Q: What does r2SCAN+rVV10 give for AlMeCl2 adsorbed on amorphous HfO2 with 6.7 OH per nm² (adsorbed without dissociation, 0.84/nm²) (remark: partly dissociated, with a bond stretched by over 18%; one small patch, and a learned potential made the glass)?
A: The shortest bond length between an Cl atom of the adsorbate and an Hf atom of the surface is 2.68 Å, the shortest bond length between an Al atom of the adsorbate and an O atom of the surface is 1.83 Å, the closest H···Cl hydrogen-bonding contact, surface O-H as donor is 2.20 Å, the largest Δr(Al–Cl) upon adsorption is 0.501 Å, the largest Δr(Al–C) upon adsorption is 0.019 Å and the largest Δr(C–H) upon adsorption is 0.005 Å.